| formula | space group | system | functional | remark | result |
|---|---|---|---|---|---|
| Sn3Ge4C | P3m1, #156 | at 3 GPa | HISS | - | average DOS within approximately ±0.2 eV of the Fermi level 0.070 states/eV per atom |
| RhBaSiO6 | P312, #149 | - | HSE06 | without LO-TO splitting | highest phonon wavenumber at q = 0 (without LO–TO splitting) 738 cm⁻¹ |
| Tl2FBr | R-3m | - | HSE06 | - | E_form -1.32 eV/atom |
| Hf-Pt compound HfPt5 | Cmmm, #65 | - | MACE-MPA-0 (machine-learned potential) | - | bulk modulus 227 GPa |